{"formula": "F6 Rb2 Si1", "sg": "Fm-3m", "case": "(110)-oriented surface, 11.9 Å thick film", "xc": "r2SCAN", "mean distance to the closest neighbouring atom [Å]": 1.968, "distance between the top and bottom atomic planes of the slab [Å]": 11.16, "shortest interatomic contact [Å]": 1.681}